DFT results

1. tetragonal CdCoC4N4Se4 (I-4): GGA-PBEsol mean electron mass 2.19 electron masses